Computed values

r²SCAN + SOC gives HgGaSeBr (P3m1) a valence spin splitting of 22 meV, a conduction spin splitting of 4 meV and a conduction spin splitting coefficient α of 0.31 eV Å. r²SCAN + SOC gives monoclinic CsTlSiSeS2 (C2/m) a valence spin splitting of 0.00 meV, a valence spin splitting coefficient α of 0.00 eV Å, a conduction spin splitting of 0.00 meV and a conduction spin splitting coefficient α of 0.00 eV Å. r²SCAN + SOC predicts that hexagonal KAgTe (P6_3/mmc) has a valence spin splitting of 0.00 meV, a valence spin splitting coefficient α of 0.00 eV Å, a conduction spin splitting of 0.00 meV and a conduction spin splitting coefficient α of 0.00 eV Å. r²SCAN + SOC gives monoclinic Rb3KTl2F6 (C2/m) a valence spin splitting of 0.00 meV, a valence spin splitting coefficient α of 0.00 eV Å, a conduction spin splitting of 0.00 meV and a conduction spin splitting coefficient α of 0.00 eV Å. r²SCAN + SOC predicts that hexagonal NaNbSe2 (P6_3/mmc) has a valence spin splitting of 0.00 meV, a valence spin splitting coefficient α of 0.00 eV Å, a conduction spin splitting of 0.00 meV and a conduction spin splitting coefficient α of 0.00 eV Å. r²SCAN + SOC gives triclinic Sc4Hf3O12 (P-1) a valence spin splitting of 0.00 meV, a valence spin splitting coefficient α of 0.00 eV Å, a conduction spin splitting of 0.00 meV and a conduction spin splitting coefficient α of 0.00 eV Å. r²SCAN + SOC predicts that orthorhombic Sr2ScInTe5 (Cmc2_1) has a valence spin splitting of 0.00 meV, a valence spin splitting coefficient α of 0.12 eV Å, a conduction spin splitting of 0.00 meV and a conduction spin splitting coefficient α of 0.14 eV Å. r²SCAN + SOC predicts that NASICON-type Na4Hf2Ge3O12 has a valence spin splitting of 0.00 meV, a valence spin splitting coefficient α of 0.00 eV Å, a conduction spin splitting of 0.00 meV and a conduction spin splitting coefficient α of 0.00 eV Å. r²SCAN + SOC gives monoclinic CaVO2(PO4) (P2_1/c) a valence spin splitting of 0.00 meV, a valence spin splitting coefficient α of 0.00 eV Å, a conduction spin splitting of 0.00 meV and a conduction spin splitting coefficient α of 0.00 eV Å. r²SCAN + SOC predicts that orthorhombic Ra2ThS4 (Pbam) has a valence spin splitting of 0.00 meV, a valence spin splitting coefficient α of 0.00 eV Å, a conduction spin splitting of 0.00 meV and a conduction spin splitting coefficient α of 0.00 eV Å. r²SCAN + SOC gives monoclinic CsRbZnBr4 (P2_1/m) a valence spin splitting of 0.00 meV, a valence spin splitting coefficient α of 0.00 eV Å, a conduction spin splitting of 0.00 meV and a conduction spin splitting coefficient α of 0.00 eV Å. r²SCAN + SOC gives C10H9ClN2O4 (P21) a valence spin splitting of 2 meV and a conduction spin splitting of 0.00 meV. r²SCAN + SOC gives C15H12Cl2N2O3 (Cc) a valence spin splitting of 1 meV and a conduction spin splitting of 0.00 meV. r²SCAN + SOC predicts that LiInGeO4 (Pnma) has a valence spin splitting of 0.00 meV, a valence spin splitting coefficient α of 0.00 eV Å, a conduction spin splitting of 0.00 meV and a conduction spin splitting coefficient α of 0.00 eV Å. r²SCAN + SOC gives tetragonal K5CuPoO2 (P4/mmm) a valence spin splitting of 0.00 meV, a valence spin splitting coefficient α of 0.00 eV Å, a conduction spin splitting of 0.00 meV and a conduction spin splitting coefficient α of 0.00 eV Å. r²SCAN + SOC gives monoclinic Ag4SiS4 (C2) a valence spin splitting of 12 meV and a conduction spin splitting of 0.00 meV. r²SCAN + SOC gives monoclinic CsLaSnSe3 (P2_1/m) a valence spin splitting of 0.00 meV, a valence spin splitting coefficient α of 0.00 eV Å, a conduction spin splitting of 0.00 meV and a conduction spin splitting coefficient α of 0.00 eV Å. r²SCAN + SOC predicts that monoclinic K2Y2HfSe6 (C2/m) has a valence spin splitting of 0.00 meV, a valence spin splitting coefficient α of 0.00 eV Å, a conduction spin splitting of 0.00 meV and a conduction spin splitting coefficient α of 0.00 eV Å. r²SCAN + SOC gives tetragonal Sr3GeO5 (I4/mcm) a valence spin splitting of 0.00 meV, a valence spin splitting coefficient α of 0.00 eV Å, a conduction spin splitting of 0.00 meV and a conduction spin splitting coefficient α of 0.00 eV Å. r²SCAN + SOC gives triclinic C28H38Br2Cu2N2P2PtS2 (P-1) a valence spin splitting of 0.00 meV, a valence spin splitting coefficient α of 0.00 eV Å, a conduction spin splitting of 0.00 meV and a conduction spin splitting coefficient α of 0.00 eV Å. r²SCAN + SOC predicts that tetragonal CaZrO3 (P4/mbm) has a valence spin splitting of 0.00 meV, a valence spin splitting coefficient α of 0.00 eV Å, a conduction spin splitting of 0.00 meV and a conduction spin splitting coefficient α of 0.00 eV Å. r²SCAN + SOC gives Na6Ca3P4S16 (R3m) a valence spin splitting of 0.00 meV and a conduction spin splitting of 0.00 meV. r²SCAN + SOC predicts that monoclinic LiTaO3 (C2/m) has a valence spin splitting of 0.00 meV, a valence spin splitting coefficient α of 0.00 eV Å, a conduction spin splitting of 0.00 meV and a conduction spin splitting coefficient α of 0.00 eV Å. r²SCAN + SOC gives monoclinic ordered SnTe0.5S1.5 (C2/m) a valence spin splitting of 0.00 meV, a valence spin splitting coefficient α of 0.00 eV Å, a conduction spin splitting of 0.00 meV and a conduction spin splitting coefficient α of 0.00 eV Å. r²SCAN + SOC predicts that triclinic AgInCr2O8·2H2O (P-1) has a valence spin splitting of 0.00 meV, a valence spin splitting coefficient α of 0.00 eV Å, a conduction spin splitting of 0.00 meV and a conduction spin splitting coefficient α of 0.00 eV Å. r²SCAN + SOC predicts that Rb3SrMg2F9 (P-3m1) has a valence spin splitting of 0.00 meV, a valence spin splitting coefficient α of 0.00 eV Å, a conduction spin splitting of 0.00 meV and a conduction spin splitting coefficient α of 0.00 eV Å. r²SCAN + SOC predicts that C14H10Cl2Cu2N4 (P21/c) has a valence spin splitting of 0.00 meV, a valence spin splitting coefficient α of 0.00 eV Å, a conduction spin splitting of 0.00 meV and a conduction spin splitting coefficient α of 0.00 eV Å. r²SCAN + SOC predicts that CsCl-type CsI (Pm-3m) has a valence spin splitting of 0.00 meV, a valence spin splitting coefficient α of 0.00 eV Å, a conduction spin splitting of 0.00 meV and a conduction spin splitting coefficient α of 0.00 eV Å. r²SCAN + SOC predicts that monoclinic Tl2AcScTe4 (P2/m) has a valence spin splitting of 0.00 meV, a valence spin splitting coefficient α of 0.00 eV Å, a conduction spin splitting of 0.00 meV and a conduction spin splitting coefficient α of 0.00 eV Å. r²SCAN + SOC predicts that monoclinic C16H18O8Zn (C2) has a valence spin splitting of 0.00 meV and a conduction spin splitting of 0.00 meV. r²SCAN + SOC gives tetragonal Fr2TeBr4Cl2 (I4/mmm) a valence spin splitting of 0.00 meV, a valence spin splitting coefficient α of 0.00 eV Å, a conduction spin splitting of 0.00 meV and a conduction spin splitting coefficient α of 0.00 eV Å. r²SCAN + SOC predicts that cubic Ra2MgWO6 (Fm-3m) has a valence spin splitting of 0.00 meV, a valence spin splitting coefficient α of 0.00 eV Å, a conduction spin splitting of 0.00 meV and a conduction spin splitting coefficient α of 0.00 eV Å.